Computed values

LaBiO2Te in I4mm; r²SCAN+D4; heat of formation -2.2 eV per atom
Ti4C2PSe in P-6m2; PBEsol; electronic DOS in a window of about ±0.4 eV centered on the Fermi energy 0.426 states/eV per atom
BaPt4B4 in I4/m, (001) facet, 5.3 Å film; PBEsol; surface energy σ 1.5 J/m²
BaSrMg2Bi4 in I4mm, (100) facet, 9.3 Å film; r²SCAN; surface energy σ 0.6 J/m²
CaLaAgSe3 in P21/m; PBEsol (remark: without LO-TO splitting); highest phonon wavenumber at q = 0 (without LO–TO splitting) 189 cm^-1
Sr3Al2Ge4 in C2/m, (110) facet, 15.8 Å film; PBEsol (remark: doubtful: the differences between the cells may be largely numerical noise or rounding); E_vac − E_F 3.1 eV
AgZnGaS3 in Cm, (010) facet, 7.6 Å film; LDA; ionization energy 6.1 eV
AuInBi in P3m1, substitutional zinc impurity at the indium site (site 1 of 3), 1 in 12; optB88-vdW; electronic DOS in a window of about ±0.4 eV centered on the Fermi energy 0.403 states/eV per atom
Ba2ScPd4Sb3 in P-4m2; PET-OMAD-S (machine-learned potential); stiffness matrix element C44 19.84 GPa; ν_H 0.357
Zn2Cr3GaSe8 in R-3m, neutral gallium interstitial, 28-atom cell; r²SCAN+rVV10 (remark: not the ground state; doubtful: the moment doesn't fit the electron count, so bands are partly filled on this k-mesh); total spin magnetic moment of the cell 18.7 μ_B; largest atomic spin magnetic moment 3.149 μ_B
CsGaBiH in P3m1, (11-20) facet, 6.8 Å film; MGGAC; calculated lowest direct band-gap energy E_dir 1.654 eV
LaZrCu in Cmcm; PBEsol; incompressibility 57 GPa
Zr6N5O in C2/m; r²SCAN; Debye characteristic temperature from elastic data 627.0 K
delafossite PtCoO2; r²SCAN-L; electronic DOS in a window of about ±0.4 eV centered on the Fermi energy 0.220 states/eV per atom
Ga4VO8 in C2/m; r²SCAN-L; largest atomic spin magnetic moment 0.985 μ_B
Hf2CuGe in P21/m, (110) surface, 9.0 Å film; PBEsol; electronic DOS in a window of about ±0.2 eV centered on the Fermi energy 1.113 states/eV per atom
YPd2Al3 in P6/mmm, neutral palladium-on-aluminum antisite, 54-atom cell; r²SCAN; electronic DOS in a window of about ±0.4 eV centered on the Fermi energy 0.427 states/eV per atom
Ta8Cr in I4/mmm; HSE06; electronic DOS in a window of about ±0.2 eV centered on the Fermi energy 0.993 states/eV per atom
BeZn3SeTe3 in Cm, (010) facet, 4.1 Å film; HISS; calculated lowest direct band-gap energy E_dir 4.123 eV
YScInAl in P4mm, neutral yttrium-on-indium antisite, 32-atom cell; vdW-DF3-opt2; electronic DOS in a window of about ±0.4 eV centered on the Fermi energy 0.770 states/eV per atom
pyrite-type iron(II) fluoride, neutral fluorine-site vacancy, 24-atom cell, F-rich; r²SCAN (remark: doubtful: it includes the strain energy of another functional's geometry); E_f 4.9 eV
InGa2As3 in C2221, (110) surface, 5.5 Å film; r²SCAN; average nearest-neighbor distance 2.511 Å; film thickness t from the outermost nuclear positions 5.505 Å; smallest interatomic separation 2.418 Å
Fe3Pt6MnNi2 in C2/m; HLE17 (remark: not the ground state); electronic DOS in a window of about ±0.4 eV centered on the Fermi energy 0.718 states/eV per atom; spin polarisation in the vicinity of the Fermi level -62.96 %; largest atomic spin magnetic moment 4.203 μ_B
Ca3FeN3 in Cmcm, (010) facet, 9.9 Å film; HSE06 (remark: doubtful: it includes the strain energy of another functional's geometry); surface energy σ 0.7 J/m²